DFT-r2SCAN run on underdense amorphous InGaZnO4 of density 5.53 g/cm³, O atom (bonded to 1 In, 1 Ga and 1 Zn; 3.40 Å from the defect) at interstitial H (charge +1; as a hydroxyl; nearest metals Zn at 2.3 Å, Zn at 2.4 Å, In at 2.5 Å, Ga at 2.7 Å and Ga at 3.4 Å) (remark: such values missed their lab check; a learned potential made the glass) finished: ¹⁷O C_Q = 5.81 MHz, electric-field-gradient (EFG) asymmetry η = 0.29
HSE06 on r2SCAN geometries run on a-In–Ga–Zn–O with cation ratio In:Ga:Zn = 3:1:2, O atom (bonded to 1 In and 2 Zn; 3.05 Å from the defect) at an O vacancy holding two H (charge 0; as two H on metals; the missing O was bonded to 1 In, 1 Ga and 2 Zn; nearest metals Zn at 1.9 Å, Ga at 1.9 Å, Zn at 2.2 Å, In at 2.8 Å and Ga at 3.4 Å) (remark: such values missed their lab check; a learned potential made the glass) finished: ¹⁷O C_Q = 4.47 MHz